Calculated properties

Formula	Symmetry	System	Theory	Result
MnI₂	P3̄m1, no. 164	scheme: MBD-FI, parts: layers	HSE06+TS (on r²SCAN+rVV10's structures)	HSE06 exfoliation energy E_exf with TS dispersion correction 14.5 meV Å⁻²
perovskite YScO₃	-	(121) facet	r²SCAN+rVV10	ionization potential (IP) 6.4 eV